Formula	Space group	Functional	Lattice parameter a [Å]	Unit-cell edge length b [Å]	Lattice constant c [Å]	Angle between the a and c axes of the conventional cell [°]
Sr2CrAl3O8	P21, #4	PBE+U	5.254	9.009	8.444	92.10